Computed values

A randomly mixed alloy of LuNixCr1−xO3 (x = 0.75) (space group No. 14) was studied in r2SCAN+U, where its ΔH_mix equals -0.1 meV/atom, its interaction parameter Ω equals -0.002 eV per shared site, its net spin magnetic moment per atom equals 0.30 μB/atom, its volumetric mass density equals 8.89 g cm⁻³ and its excess volume relative to Vegard's law equals 0.8 %. A randomly mixed alloy of AuAlGa (space group No. 225) was studied in r²SCAN, where its ΔH_mix equals 5.8 meV/atom, its interaction parameter Ω equals 0.035 eV per shared site, its volumetric mass density equals 8.87 g cm⁻³ and its excess volume relative to Vegard's law equals -0.9 %. A randomly mixed alloy of CaZrxRh1−xO3 (x = 0.75) (space group No. 62) was studied in r²SCAN, where its ΔH_mix equals 13.7 meV/atom, its interaction parameter Ω equals 0.366 eV per shared site, its net spin magnetic moment per atom equals 0.05 μB/atom, its volumetric mass density equals 4.84 g cm⁻³ and its excess volume relative to Vegard's law equals 0.1 %. A randomly mixed alloy of SnxSi1−xSe2 (x = 0.758) (space group No. 164) was studied in r2SCAN+rVV10, where its ΔH_mix equals 21.4 meV/atom, its interaction parameter Ω equals 0.349 eV per shared site, its volumetric mass density equals 5.58 g cm⁻³ and its excess volume relative to Vegard's law equals 0.5 %. Within r2SCAN+rVV10, a randomly mixed alloy of HgxGe1−xTe (x = 0.933) (space group No. 216) is found to have a ΔH_mix of 2.7 meV/atom, an interaction parameter Ω of 0.087 eV per shared site, a volumetric mass density of 7.70 g cm⁻³ and an excess volume relative to Vegard's law of -1.1 %. A randomly mixed alloy of CaxCr1−xO (x = 0.75) (space group No. 225) was studied in r²SCAN, where its ΔH_mix equals 23.4 meV/atom, its interaction parameter Ω equals 0.250 eV per shared site, its net spin magnetic moment per atom equals 0.00 μB/atom, its volumetric mass density equals 3.77 g cm⁻³ and its excess volume relative to Vegard's law equals 1.5 %. Within r2SCAN+rVV10, a randomly mixed alloy of Mo(S1−xTex)2 (x = 0.6335) (space group No. 194) is found to have a ΔH_mix of 26.8 meV/atom, an interaction parameter Ω of 0.173 eV per shared site, a volumetric mass density of 6.66 g cm⁻³ and an excess volume relative to Vegard's law of 3.1 %. Within r²SCAN, a randomly mixed alloy of AlxTi1−xB2 (x = 0.25) (space group No. 191) is found to have a ΔH_mix of 22.9 meV/atom, an interaction parameter Ω of 0.366 eV per shared site, a volumetric mass density of 4.20 g cm⁻³ and an excess volume relative to Vegard's law of -0.2 %. A randomly mixed alloy of Ta1−xWx (x = 0.25) (space group No. 229) was studied in r²SCAN, where its ΔH_mix equals -41.5 meV/atom, its interaction parameter Ω equals -0.222 eV per shared site, its volumetric mass density equals 17.33 g cm⁻³ and its excess volume relative to Vegard's law equals -0.5 %. A randomly mixed alloy of Ta2V0.25Ni0.75O6 (space group No. 136) was studied in r2SCAN+U, where its ΔH_mix equals 0.4 meV/atom, its interaction parameter Ω equals 0.020 eV per shared site, its volumetric mass density equals 8.33 g cm⁻³ and its excess volume relative to Vegard's law equals 0.0 %. Within r²SCAN, a randomly mixed alloy of ZnO1−xTex (x = 0.062) (space group No. 186) is found to have a ΔH_mix of 74.6 meV/atom, an interaction parameter Ω of 2.547 eV per shared site, a volumetric mass density of 5.86 g cm⁻³ and an excess volume relative to Vegard's law of -0.5 %. A randomly mixed alloy of Sr2Mo0.75Ru0.25O4 (space group No. 139) was studied in r2SCAN+U (remark: One of its two starts of the spins gave no result, and may have been far lower, so its energies are only upper limits), where its ΔH_mix equals -10.7 meV/atom, its interaction parameter Ω equals -0.401 eV per shared site, its volumetric mass density equals 5.64 g cm⁻³ and its excess volume relative to Vegard's law equals 0.0 %. Within r²SCAN, a randomly mixed alloy of Al3FeC3 (space group No. 166) is found to have a ΔH_mix of 108.2 meV/atom, an interaction parameter Ω of 1.010 eV per shared site, a volumetric mass density of 3.60 g cm⁻³ and an excess volume relative to Vegard's law of 3.4 %. Within r²SCAN, a randomly mixed alloy of MnxCo1−xPt3 (x = 0.25) (space group No. 221) is found to have a ΔH_mix of 3.7 meV/atom, an interaction parameter Ω of 0.080 eV per shared site, a net spin magnetic moment per atom of 0.88 μB/atom, a volumetric mass density of 18.27 g cm⁻³ and an excess volume relative to Vegard's law of 0.1 %. Within r2SCAN+U, a random alloy of CaV0.25Zr0.75O3 (space group Pnma) is found to have a ΔH_mix of 19.3 meV/atom, an interaction parameter Ω of 0.516 eV per shared site, a net spin magnetic moment per atom of 0.00 μB/atom, a volumetric mass density of 4.53 g cm⁻³ and an excess volume relative to Vegard's law of 0.6 %. Within r²SCAN, a random alloy of V1.5Mo1.5B2 (space group P4/mbm) is found to have a ΔH_mix of -32.2 meV/atom, an interaction parameter Ω of -0.215 eV per shared site, a volumetric mass density of 7.58 g cm⁻³ and an excess volume relative to Vegard's law of 0.5 %.